First-principles data

Formula  Case  Method  Ge-Br distance (center to ligand) [Å]  Ge-I distance (center to ligand) [Å]  Br-Ge-Br angle [degrees]  Br-Ge-I angle [degrees]  I-Ge-I angle [degrees]
gaseous GeBr2I2⁺  doublet, cation of: dibromodiiodogermane  ωB97X-D3(BJ)  2.221  2.510  117  114  79